Computed values

ordered Ba0.5Sr0.5ZrO3 in I-42m was studied in r²SCAN, where its ΔE_f equals -3.58 eV/atom. Within PET-OMAD-S (machine-learned potential), ordered AlAs0.5Sb0.5 in R3m is found to have a ΔE_f of -0.24 eV/atom. Within GGA-PBEsol, LiGeNO in Pca21 is found to have a ΔE_f of -1.29 eV/atom. In the lab, InSb (F-43m) shows a formation enthalpy of -7.44 kcal/mol (298 K). indium monoantimonide was studied in r²SCAN (remark: doubtful: it includes the strain energy of another functional's geometry), where its ΔE_f equals -0.23 eV/atom.